Calculated properties

amorphous SiO2 with 4.1 OH/nm², reaction O-H* + SiMe3(OMe) → O-SiMe3* + MeOH (first ligand exchange), surface supercell of 1.45 nm² | r2SCAN+rVV10 (remark: one patch of a glass that a learned potential made) | q_Bader of the reacting H atom at the TS: 0.65 e | q_Bader of the reacting Si atom at the TS: 3.02 e
amorphous HfO2 with 6.7 OH/nm², reaction [C6H5N]H* + Hf(NMe2)4 → [C6H5N]Hf(NMe2)3* + HNMe2 (Hf(NMe2)4 = tetrakis(dimethylamido)hafnium) at a full inhibitor layer of aniline (bound by aniline + OH* → C6H6N* + H2O; 4.2 per nm²), less one molecule per cell,, supercell area of 1.19 nm² | r2SCAN+rVV10 (remark: one patch of a glass that a learned potential made) | Bader partial charge on the reacting H atom in the transition-state structure: 0.49 e | Bader partial charge on the reacting Hf atom in the transition-state structure: 2.39 e